Computed values

Q: What does PBEsol give for neutral Sb_Sc in orthorhombic Sc2CrSbO8 in Cmmm (24-atom simulation cell)?
A: The total spin moment per cell is 4 μB and the highest spin moment of any atom is 1.910 μB.

Q: What does mBEEF give for Li substituting for Al in Ti2AlC MAX phase in P63/mmc (1 in 8)?
A: The near-Fermi-level density of states (DOS, window half-width ≈ 0.4 eV) is 0.475 states/eV per atom.

Q: What does PBEsol give for Ti4Nb12GaB15 in Fmm2?
A: The near-Fermi-level density of states (DOS, window half-width ≈ 0.4 eV) is 0.306 states/eV per atom.

Task: estimate the r²SCAN result for the (110) surface of Fe5Pt2PdNi2 in P4/mmm (5.6 Å film) (remark: doubtful).
Answer: spin polarisation near the Fermi level -58.27 %

Q: What does CHGNet 0.3.0 (machine-learned potential) give for trigonal Ba3MnSb2O6 in P-3m1?
A: The average volume per atom is 19 Å3/atom.

Task: estimate the r²SCAN result for Nb_Ti (site 2 of 2) in rhombohedral Ti2AlN in R3m (1 out of 14).
Answer: near-Fermi-level density of states (DOS, window half-width ≈ 0.4 eV) 0.406 states/eV per atom

Q: What does PET-OMat-S (machine-learned potential) give for orthorhombic CoIr2Cu3Al3 in Fmm2?
A: The formation energy from the elements is -0.4 eV/atom.

Task: estimate the EV93 result for Mg2HgSe2Te in Cmc21.
Answer: directional harmonic mean hole mass ⟨1/mh*⟩⁻¹ 0.483 m₀

Q: What does PBEsol give for Pt substituting for Ni in Nb6NiAu in Pm-3 (1 in 4)?
A: The substitution energy is -1.6 eV.

Task: estimate the HSE06 result for a (100)-oriented tetragonal LuAg4 surface in I4/m (thickness t = 9.9 Å) (remark: doubtful: it includes the strain energy of another functional's geometry).
Answer: surface energy σ 1.3 J/m²

Q: What does HSE06 give for a neutral Sc vacancy in ScMoO4F in C2/m (28-atom cell)?
A: The mean outward displacement of first-shell atoms from the defect site is 0.135 angstrom and the displacement d_max of the most displaced host atom is 0.374 angstrom.

Task: estimate the r²SCAN result for Pb_Ti (14-fold site) in omega-phase titanium (1 out of 36) (remark: doubtful: the average over energy may be far from the value at the Fermi level itself, and can even change the other way).
Answer: near-Fermi-level density of states (DOS, window half-width ≈ 0.4 eV) 1.038 states/eV per atom